Formula; Space group; Case; Theory; Remark; Result; expt.
CoH₆La; R3̄m; -1.5% biaxial strain in the (0001) plane; PET-OMat-S (machine-learned potential); -; "elastic strain energy 1.954 meV/atom; average in-plane stress (tensile positive) -2.477 GPa"; -
IGZO (InGaZnO₄); R3m; -; DSH; -; calculated E_gap 4.10 eV; InGaZnO4 (R-3m): band gap 3.5 eV (single crystal)
AgAl₃IrMo₃; P3m1; -; DFT-PBEsol; doubtful: the average over energy may be far from the value at the Fermi level itself, and can even change the other way; D(E) averaged from about 0.2 eV below to about 0.2 eV above E_F 0.559 states/eV per atom; -
RuTaZr; I4mm; -; DFT (r2SCAN); -; electrical resistivity at 300 K 8.5 μΩ cm; -
InK₅O₂S; P4/mmm; -; DFT-PBEsol; -; V/N 28.4 Å³/atom; -
CuLa₂OsSi₆; Amm2; -; rMS-RPBEl; doubtful: it includes the strain energy of another functional's geometry; energy of mixing ΔE_mix (reference states: LaCuSi₃ and LaOsSi₃, both in space group I4mm) -22.86 meV/atom; -
Br₄HgLi₂; P4̄2m; -; PBEsol+U+D3(BJ)-ATM; -; calculated lowest direct band-gap energy E_dir 1.981 eV; -
Cd₂SeTe; P4̄m2; -; DD-r²SCANH; -; calculated E_gap 1.62 eV; -
LiS₂Y; P3̄m1; -; WC; -; electron effective mass m* 0.56 m0; -
Li₇O₆Ta; R3; +1.2% biaxial strain in the (0001) plane; DFT (r2SCAN); -; relative change in the (0001) interplanar spacing -0.812 %; -
Au₃V; P4/mmm; on the lattice of NbAu3; r²SCAN+rVV10; -; "D(E) averaged from about 0.2 eV below to about 0.2 eV above E_F 0.892 states/eV per atom; average band velocity magnitude at E_F 3.731 10⁵ m/s"; -
zinc sulfide (ZnS); P6₃mc; +1% uniaxial strain along [1-100]; PET-OMAD-S (machine-learned potential); -; "elastic strain energy 0.559 meV/atom; uniaxial stress (tension positive) 0.936 GPa"; -